Simulation summary

Task: estimate the r²SCAN+rVV10 result for the (01-18) surface of ZnBeSe2 [R3m].
Answer: surface energy 0.58 J/m²

Task: estimate the DFT (r2SCAN) result for Be2PN3 [#62].
Answer: ρ 3.17 g/cm^3, decomposition energy (negative if stable) 24 meV atom⁻¹ and cohesive energy Ec 5.37 eV/atom

Q: What does DFT (r2SCAN) give for GaZr3O [#63]?
A: The K0 is 153 GPa.

Task: estimate the DFT (r2SCAN) result for V5Nb3O20 [#75].
Answer: shear modulus 42 GPa and Young's modulus 94 GPa

Q: What does DFT-PBEsol give for MoZr5N [#227]?
A: The E_f is -0.50 eV/atom.

Q: What does r²SCAN+rVV10 give for a (0001)-oriented Te3Se3 surface [#146]?
A: The surface energy is 0.29 J/m².

Task: estimate the DFT (r2SCAN) result for MgB2O4 [#148].
Answer: K0 201 GPa

Q: What does r²SCAN+rVV10 give for TlYO2 [R-3m]?
A: The E_f is -2.62 eV/atom.